Simulation summary

Formula & System & Functional & Remark & XPS chemical shift of Hf 4f7/2 from the substrate component [eV] & Initial-state contribution to the Hf 4f7/2 core-level shift relative to the substrate peak [eV] & Final-state (screening) contribution to the Hf 4f7/2 binding energy shift from the substrate line [eV] \\
\hline
hydroxylated monoclinic HfO2(-111), with 2.3 terminal OH and 2.3 bridging OH per nm² & Hf atom (in ClHHfO; bonded to O and Cl, and to 2 O of the surface) of the adsorbed product of the step (O)2HfCl2* + H2O → (O)2HfCl(OH)* + HCl (earlier: HfCl4 binds at O-H and loses Cl as HCl, then the grafted group loses Cl as HCl to another O-H), coverage 0.76 per nm² & r²SCAN ΔSCF on r²SCAN+rVV10 geometries & its lab check passed, but had no case like this; the product may have lower forms; less sure for a transition metal in a compound & 0.43 & 0.03 & 0.40 \\